Computed values

amorphous-state HfOF2, ligand transfer F* + Si(CH3)4 → CH3* + SiF(CH3)3, which hands CH3 to a top Hf atom (originally bonded to 6 F), A = 1.39 nm² per surface cell
functional: r2SCAN+rVV10
remark: one site of one small amorphous model
C-Hf separation at the saddle point (bond formed in the reaction): 2.30 angstrom
Si-F separation at the saddle point (bond formed in the reaction): 1.97 angstrom
interatomic Si-C distance in the activated complex (bond cleaved by the reaction): 2.44 angstrom
interatomic F-Hf distance in the activated complex (bond cleaved by the reaction): 2.05 angstrom
ω_imag at the TS, lower bound on its absolute value: 221 cm-1